First-principles data

Compound	System	Functional	Result
product complex of the gas-phase ligand exchange Pt(MeCp)(CH3)3 + TiCl4 → Pt(MeCp)(CH3)2Cl + Ti(CH3)Cl3	singlet state	ωB97X-D3(BJ)	length of the Pt–C bond that is cleaved in the reaction 6.01 Å; Pt-C Mayer bond order (bond broken by the reaction) 0.00; length of the Ti–Cl bond that is cleaved in the reaction 2.67 Å; Ti-Cl Mayer bond order (bond broken by the reaction) 0.39; platinum–chlorine distance for the bond that the reaction forms 2.34 Å; platinum-chlorine bond order from Mayer analysis for the bond that the reaction forms 0.61
transition state of the gas-phase protolysis Pt(CH3)2(cod) + PH3 → Pt(CH3)(PH2)(cod) + CH4	singlet path, step 1 of 2; cod: 1,5-cyclooctadiene	ωB97X-D3(BJ)	length of the Pt–C bond that is cleaved in the reaction 2.15 Å; Pt-C Mayer bond order (bond broken by the reaction) 0.85; length of the H–P bond that is cleaved in the reaction 1.71 Å; H-P Mayer bond order (bond broken by the reaction) 0.50; platinum–phosphorus distance for the bond that the reaction forms 2.49 Å; platinum-phosphorus bond order from Mayer analysis for the bond that the reaction forms 0.55
transition state of the gas-phase protolysis Pt(CH3)3Cp + HCOOH → Pt(HCOO)(CH3)3 + CpH	on the S = 0 spin surface	ωB97X-D3(BJ)	d(Pt–C) of the breaking bond 2.40 Å; Mayer bond order of the breaking Pt–C bond 0.67; d(H–O) of the breaking bond 1.25 Å; Mayer bond order of the breaking H–O bond 0.42; Pt···O separation in the nascent bond 2.19 Å; Mayer bond index for the forming Pt-O bond 0.34